Simulation summary

Within r2SCAN, LaPt$_{2}$Ga$_{2}$ (I4/mmm, tetragonal) is found to have a nearest neighbours (Pt–Ga) of 2.52 Å and a nearest neighbours (La–Ga) of 3.34 Å.
Within r2SCAN+U, CoMn3O8 (P63mc) is found to have an electron density of states mass of 6.7 m_e, an effective density of conduction states at 300 K of 4.3e+20 per cm³, a distance to the next conduction band of its spin of 0.03 eV, a distance to the conduction bottom of the other spin of 0.45 eV, a hole mass of 6.5 m_e and a hole density of states mass of 8.0 m_e.
Within r2SCAN+rVV10, C$_{14}$H$_{8}$ClCrHgNO$_{3}$ (P2$_{1}$, monoclinic) is found to have an energy above hull of 365 meV/atom, a cohesive energy of 5.20 eV/atom, a density of 2.58 g/cm³ and a formation energy with spin-orbit coupling of -0.178 eV/atom.
Sm3Au3Bi4 (I-43d) was studied in r2SCAN+rVV10, where its mean electron effective mass equals 0.20 electron masses.